First-principles data

| Formula | System | Method | Remark | ε(+2/0) above the β-Ga2O3 valence band maximum [eV] |
|---|---|---|---|---|
| vacant oxygen site near the boundary between amorphous Al2O3 and the (-201) face of β-phase Ga2O3 | 3.1 Å into the β-Ga2O3 from interface 2, at a site bonded to 3 Ga | HISS | one site in one model; the same calculation in HSE06 missed its lab check | 4.13 |